Calculated properties

At the r2SCAN+rVV10 level, the band of the bend of OH bonded to Si (the lower in wavenumber of 2 such; 2 modes per cell) at the reacting site before the step Ta-O-H* + HfCl4 → Ta-O-HfCl3* + HCl (earlier: TaCl5 binds at O-H and loses Cl as HCl, then H2O replaces the grafted group's Cl with OH, releasing HCl (four times)) on alpha-cristobalite SiO2 (101) surface carrying 4.9 × 10¹⁴ single silanols/cm² (in-plane cell area of 1.6 nm²) (remark: not checked against measurements) shows a surface-normal component of the infrared intensity per cell of 3.4 km/mol.